DFT results

| Formula | Space group | Functional | Theoretical min. direct gap [eV] |
|---|---|---|---|
| LiVN2 | I-42d | GGA-PBEsol | 1.748 |